DFT results

With DFT-HSE06, we obtain for the (100) Ga4 La1 Sc2 surface [Immm, #71] (film thickness 10.2 Å) a computed VBM–CBM gap of 0.00 eV. Calculations on a (10$\bar{1}$0) thin film of Ba1 In1 Rh2 (thickness: approx. 12 Å, indexing: ordered cell, substitution: Ir for outermost Rh) with DFT (LDA) yield a computed VBM–CBM gap of 0.00 eV. Calculations on the (10$\bar{1}$0) F6 Mn1 Pt1 surface [R$\bar{3}$, #148] (film thickness 6.0 Å) with DFT-HSE06 (remark: not the ground state) yield a computed VBM–CBM gap of 0.80 eV. With DFT-HSE06, we obtain for In1 Pd3 [Pmmn, #59] a computed VBM–CBM gap of 0.00 eV. With DFT-PBEsol, we obtain for the (11$\bar{2}$0) Cs1 S2 Tm1 surface [R$\bar{3}$m, #166] (film thickness 4.0 Å) a computed VBM–CBM gap of 0.00 eV. Calculations on the (110) Al2 Au1 Ti3 surface [P4/mmm, #123] (film thickness 4.0 Å) with DFT-r2SCAN yield a computed VBM–CBM gap of 0.00 eV. Calculations on Ag1 Sc1 Zn4 [P6$_3$mc, #186] with HSE03 yield a computed VBM–CBM gap of 0.00 eV. Calculations on the (10-10) surface of CoAl6Ge2 [P-62m] (11.5 Å film) with HISS yield a computed VBM–CBM gap of 0.00 eV. With HSE06+D3(BJ), we obtain for a 2D sheet of Se6 Sn2 Ta1 [C2/m, #12] (layer count 1) a computed VBM–CBM gap of 0.00 eV. Calculations on O5 Sc6 [C2/m, #12] with mTASK yield a computed VBM–CBM gap of 0.00 eV. Calculations on Nb2 Ta1 W5 [Cmcm, #63] with DFT-PBEsol yield a computed VBM–CBM gap of 0.00 eV. With HSE12s, we obtain for the (010) Fe6 Ni5 Pd1 surface [Cmmm, #65] (film thickness 5.3 Å) a computed VBM–CBM gap of 0.00 eV. With r2SCAN+D4, we obtain for the (010) As2 Ga2 In1 Sb1 surface [Cm, #8] (film thickness 10.5 Å) a computed VBM–CBM gap of 1.03 eV. Calculations on the (111) H6 Li2 Pt1 surface [Fm$\bar{3}$m, #225] (film thickness 7.6 Å) with DFT-HSE06 yield a computed VBM–CBM gap of 4.43 eV. With DFT (LDA), we obtain for the (100) Pb2 S3 Sn1 surface [Imm2, #44] (film thickness 8.3 Å) a computed VBM–CBM gap of 1.00 eV. Calculations on Be3 Ge1 Li6 Si2 [Imm2, #44] with DFT-HSE06 yield a computed VBM–CBM gap of 0.68 eV. Calculations on the (11$\bar{2}$0) Cd4 S4 Se1 Zn1 surface [R3m, #160] (film thickness 4.1 Å) with DFT (LDA) yield a computed VBM–CBM gap of 2.12 eV. Calculations on Sc4 Se1 Te4 [C2/m, #12] with HISS yield a computed VBM–CBM gap of 0.00 eV. With DFT-r2SCAN, we obtain for the (11-20) surface of Ti4AuAsN2 [P-6m2] (7.7 Å film) a computed VBM–CBM gap of 0.00 eV. With DFT-HSE06, we obtain for Ag1 Au1 Mg1 Ti1 [F$\bar{4}$3m, #216] a computed VBM–CBM gap of 0.00 eV. Calculations on H1 Se2 Ta1 [Cm, #8] with HISS yield a computed VBM–CBM gap of 2.64 eV. Calculations on Ba1 F4 Mn1 [Cmc2$_1$, #36] with LDA+U (remark: not the ground state) yield a computed VBM–CBM gap of 2.87 eV. Calculations on Co2InAg3Cu4 [Amm2] with DFT-r2SCAN yield a computed VBM–CBM gap of 0.00 eV. Calculations on the (110) Al1 Li2 Pt1 surface [F$\bar{4}$3m, #216] (film thickness 10.6 Å) with HSE12s yield a computed VBM–CBM gap of 0.00 eV.